Computed values

[r2SCAN] Si₂GeSn (P-4m2, tetragonal), biaxially strained by -0.5% in the (001) plane: calculated E_gap = 0.41 eV
[AM05] Ti₂AlN MAX phase: calculated E_gap = 0.00 eV [experiment: band gap = 0 eV (MAX phase, a metal, no gap)]
[PBEsol] CoNiAl₂ (P4/mmm, tetragonal): calculated E_gap = 0.00 eV
[PBE] CsCl-type ScAg: calculated E_gap = 0.00 eV